Calculated properties

Within r2SCAN+rVV10, the reaction Ge (adatom) + In (top layer) → Ge (top layer) + In (adatom) (incorporation of an adatom) on unpassivated clean InN(101̄0) surface (A = 1.61 nm² per surface cell) (remark: includes a rearrangement of the surface) is found to have a Bader charge of the Ge atom (as an adatom) of 0.74 e and a Bader charge of the Ge atom (in the top layer) of 1.21 e. cerium-doped tetragonal-phase Hf₀.₅Zr₀.₅O₂ (P42/nmc), doping level 6.25% of cation sites (in-plane cell vectors of the polar phase's (111) plane scaled by -2% biaxial strain, own orientation of lowest energy, one special quasi-random Hf₁₅Zr₁₅Ce₂O₆₄ cell) was studied in HSE06 on r2SCAN+rVV10 geometries (remark: the same calculation in r2SCAN+rVV10 missed its lab check; the tetragonal cell is distorted, and is tetragonal only on average), where its film energy relative to the polar orthorhombic phase (Pca2_1) film equals 0.6 meV per formula unit. Within ωB97X-D3(BJ), the transition state of the gas-phase abstraction Ir(EtCp)(cod) + OH → Ir(cyclo[CH2CH2CHCHCH2CHCHCH])(EtCp) + H2O (doublet path; cod: 1,5-cyclooctadiene) is found to have an imaginary frequency magnitude of 647 cm^-1, a sum of Hirshfeld atomic charges Σq over the fragment from reactant 1 of 0.14 e and a net spin population (α − β) on the first reactant moiety of 0.32. Tetrakis(dimethylamido)hafnium adsorbed on a full inhibitor layer of HCOOH (bound by HCOOH + OH* → CHO2* + H2O; 4.1 per nm²), less one molecule per cell, on amorphous SiO₂ with 4.1 OH/nm² (A = 1.45 nm² per cell) was studied in r2SCAN+rVV10 (remark: not checked against measurements; one patch of a glass that a learned potential made; the slab has a lower form), where its non-dissociative adsorption energy (negative if bound) equals -1.11 eV. A rhodium dopant on a ruthenium site in B2 ruthenium aluminide was studied in DFT-PBEsol (remark: not checked against measurements), where its ΔE^f (hydrostatic, ΔV/V0 = -1.5%) equals -5 meV, its ΔE^f (hydrostatic, ΔV/V0 = +1.5%) equals 5 meV, its strain-induced change in formation energy, (001) biaxial strain of -2% equals -2 meV, its strain-induced change in formation energy, (001) biaxial strain of +2% equals 13 meV, its ΔEf at -1% strain under uniaxial stress along [100] equals 0 meV and its ΔEf at +1% strain under uniaxial stress along [100] equals 2 meV. a Pca2_1 Hf₀.₅Zr₀.₅O₂ (001) slab in vacuum (6 cation layers) (polar axis along [001], Hf and Zr ordered in alternate layers, 1×2 supercell, F⁻ adsorbates (positive face) paired with substitutional F_O (negative face), 1 of each per 53 Å²) was studied in r2SCAN+rVV10 (remark: not checked against measurements; the k-mesh can miss a band edge), where its electron affinity from the bulk CBM at the positive polar surface equals 3.50 eV and its χ (bulk CBM, P⁻ surface) equals 3.59 eV. the CH₃C(C)O/Co(0001) adsorption system was studied in optB88-vdW//rev-vdW-DF2 (remark: the same calculation in rev-vdW-DF2 missed its lab check), where its formation energy taking CH₄(g), H₂O(g) and H₂(g) as reference states equals 3.20 eV. The reaction N-H* + HfCp(NMe2)3 → N-Hf(C5H5)(NMe2)2* + HNMe2 (HfCp(NMe2)3 = (cyclopentadienyl)tris(dimethylamido)hafnium) on amorphous Si3N4 with 4.3 F and 4.3 NH per nm² (1.16 nm² cell) was studied in rev-vdW-DF2//r2SCAN+rVV10 (remark: not checked against measurements; its edge-sharing tetrahedra may be unusually reactive; one patch of a glass that a learned potential made; the slab has a lower form), where its ΔE, separated reactants → separated products, annealed surface equals -0.79 eV. Au grown pseudomorphically on Ag(110) was studied in rev-vdW-DF2 (remark: the same calculation in r2SCAN+rVV10 missed its lab check on wetting), where its energy change per atom on transferring metal from its unstrained bulk to monolayer 1 (negative when it wets) equals -0.09 eV, its energy per atom to add ML 2, referenced to strain-free bulk metal equals 0.01 eV, its energy per atom to add ML 3, referenced to strain-free bulk metal equals 0.03 eV, its excess surface energy of the monolayer-covered substrate over the bare substrate, bulk-metal reference equals -0.12 J m⁻², its per-atom atomization energy of the first adsorbed monolayer, to free atoms and the bare substrate equals 3.46 eV and its energy per atom to bury the first monolayer beneath the top substrate layer equals -0.07 eV. Within ωB97M-V//ωB97X-D3(BJ), the gas-phase ion-pair dissociation e⁻ + SnH₂Br₂ → SnH₂Br⁺ + Br⁻ + e⁻ (remark: not checked against measurements) is found to have a thermochemical onset at 0 K of 7.72 eV. Within r2SCAN on HSE06 geometries, a fluorine interstitial next to a hydrogen interstitial in bixbyite indium sesquioxide (charge +1, spin 1/2, about C1 symmetry, nucleus: In with 6 O at 2.08 to 2.27 Å, 2.27 Å from the atom with the most spin) (remark: the defect's images may have set the spin's place; the isotropic part lacks core polarization) is found to have an A_iso(¹¹⁵In) of -129 MHz and an axial component of the ¹¹⁵In hyperfine tensor, (A∥ − a_iso)/2 of -3.27 MHz. A gain peak (mostly the O-H stretch of OH bonded to Hf) in the infrared difference spectrum (after less before, reacting groups only, field normal to the surface, 20 cm-1 line width) of the step O-HfCl3* + H2O → O-HfCl2(OH)* + HCl (earlier: HfCl4 binds at O-H and loses Cl as HCl) on hydroxylated α-Al2O3(0001), with 15.3 bridging OH per nm² (1.4 nm² cell) was studied in r2SCAN+rVV10 (remark: such values missed their lab check in r2SCAN+rVV10; the product may have lower forms), where its harmonic frequency equals 3847 cm^-1. Within RPBE on rescaled r2SCAN geometries (VASP), Sc on Al's site at the antiphase boundary on (111) in Al3Sc in Pm-3m (with a shift of 1/2[1-10], relative to its site in the bulk) (remark: not checked against measurements) is found to have a site energy at 1.1 Å from the fault center with 8 Al and 4 Sc neighbors of -0.236 eV and a site energy at 1.1 Å from the fault center with 9 Al and 3 Sc neighbors of -1.207 eV. Within DFT (r2SCAN), HfO₂ (polar orthorhombic, No. 29) doped with Al on 12.5% of cation sites and F on 6.25% of anion sites (stress-free, one Hf₂₈Al₄O₆₀F₄ SQS, homogeneous ferroelectric reversal along the tetragonal-mediated path) (remark: not checked against measurements; a more distorted form of the stress-free polar phase is lower; the tetragonal structure is distorted) is found to have a ΔEsw (switching barrier) of 42.4 meV per formula unit, a ΔE(reversed − initial), same dopant site occupancy of 32.8 meV per formula unit and a Ps = ΔP/2 along the c axis of 35.5 μC cm⁻². Within hybrid DFT (HSE06), a manganese dopant on a hafnium site in monoclinic hafnium dioxide in P2₁/c, #14 (charge +1, spin 2, about C1 symmetry, nucleus: Hf with 7 O at 2.04 to 2.22 Å, 3.1 Å from the atom with the most spin) (remark: the ground state is unsure) is found to have a site spin magnetisation (Voronoi-cell integration) of 0.003 electrons, a Ns↑ − Ns↓ in the atom's PAW sphere of 0.001 electrons and a d-orbital spin population in the atom's PAW sphere of 0.002 electrons. Within PBEsol ΔSCF on r2SCAN+rVV10 geometries, a C atom (in CH3; bonded to 3 H, and to 2 Zn of the surface) of the adsorbed product of the step AlMe2* → AlMe* + Me* (earlier: AlMe3 monomer dissociates at its bond to Me) on bare a-InGaZnO₄ (surface coverage 0.86 nm⁻²) (remark: not checked against measurements; one small patch, and a learned potential made the glass; the product may have lower forms) is found to have a chemical shift of the carbon 1s binding energy relative to carbon bound to 3 H and Al in vapour-phase trimethylaluminium of 0.54 eV. Within rev-vdW-DF2, Ga_Mo defect at a depth of 4.6 Å in Mo/Si-terminated tetragonal MoSi₂(110) is found to have a signed vertical distance of Ga above the clean slab's top atoms of -4.23 Å, a displacement Δr of Ga from its nominal lattice site of 0.33 Å, a distance between Ga and the closest Si atom of 2.60 Å, a distance between Ga and the closest Mo atom of 2.96 Å, a Ga Bader charge of 0.24 e and a maximal displacement magnitude among host atoms of 0.26 Å. Within r2SCAN+rVV10//rev-vdW-DF2, the reaction NiCp2(g) + 2 SiH3N(CH3)2(g) → NiSi2(s) + 2 CpH(g) + 2 HN(CH3)2(g) + H2(g) (remark: this method missed its lab check, putting depositions too far uphill) is found to have an electronic energy change of the reaction, ΔE of -1.45 eV, a ΔrG at 200 °C, pi = 1 bar for every gas of -2.39 eV, a ΔrG at 300 °C, pi = 1 bar for every gas of -2.62 eV and a ΔrG at 400 °C, pi = 1 bar for every gas of -2.84 eV. (Ca, Hf) co-doped layered hexagonal AlN with 25% Ca and 25% Hf on the cation sites, layers held flat (zero external stress, random alloy modelled by one Al₂₄Ca₁₂Hf₁₂N₄₈ SQS) was studied in r2SCAN+rVV10 (remark: not checked against measurements), where its cell length a equals 3.577 Å and its cell length c equals 4.485 Å. The reaction Cl(surface) + 1/2 F2(g) → F(surface) + 1/2 Cl2(g) on Cl-terminated Si(111) surface, one Cl atop each top Si atom, after F substitution of 2.6 Cl nm⁻² (surface area of 1.15 nm² per cell) was studied in rev-vdW-DF2//r2SCAN+rVV10 (remark: r2SCAN+rVV10 missed its lab check on metals), where its average reaction energy from zero to this coverage equals -1.99 eV. The reaction Hf(NMe2)4 → Hf(NMe2)3* + NMe2* (Hf(NMe2)4 = tetrakis(dimethylamido)hafnium) at a full inhibitor layer of ethanol (bound by EtOH → C2H5O* + ½ H2; 4.7 per nm²) on clean Cu(111) (1.48 nm² periodic slab, gas held at 10 Pa) was studied in transition-state theory on optB88-vdW//r2SCAN+rVV10 (remark: not checked against measurements; a product has no bond to the surface, and might desorb; from a constrained structure, not a true saddle; includes a rearrangement of the surface; the inhibitors move aside, over an unknown barrier; the product can fall back, so it assumes a further step that takes 1 s; with estimated vibrations), where its log10 of the net turnover frequency in s⁻¹ at 150 °C, neglecting competing reactions equals -10.8, its log10 of the net turnover frequency in s⁻¹ at 250 °C, neglecting competing reactions equals -9.8 and its log10 of the net turnover frequency in s⁻¹ at 350 °C, neglecting competing reactions equals -10.6. Within HSE06 on r2SCAN geometries, an O atom (neighbours Ga at 1.98 Å (which has 4 O), In at 2.18 Å (5 O), In at 2.27 Å (4 O), In at 2.53 Å (6 O); 2.58 Å from the defect) at an O vacancy holding one H (charge +1; as H on metal; the missing O was bonded to 1 In and 2 Ga; nearest metals Ga at 2.1 Å, In at 2.3 Å, Ga at 2.7 Å, Ga at 3.3 Å and In at 3.5 Å) in amorphous indium-gallium oxide (3:1 In:Ga) (remark: such values missed their lab check; a learned potential made the glass; the sign means little, as η is near 1) is found to have a ¹⁷O QCC (C_Q) of 2.37 MHz and a quadrupolar asymmetry parameter ηQ of 0.97. O-vacancy defect in a-In-Ga-Zn-O of metal composition In:Ga:Zn = 4:2:3 (atomic) (structure 4, 168 atoms per cell, EF = EC, μ = ½E(O₂)) was studied in HSE06 (relaxed in HSE06) (remark: a learned potential made the glass; not checked against measurements), where its defect formation energy at the lowest-energy site, q = +2 equals 1.95 eV and its defect formation energy at the lowest-energy site, q = 0 equals 2.52 eV. Within CCSD(T)//ωB97X-D3(BJ), the dissociative (e,2e) ionization of gas-phase SiCl₂(OH₂) to H₂O⁺ and neutral SiCl₂ (remark: not checked against measurements) is found to have a thermochemical onset at 0 K of 12.94 eV.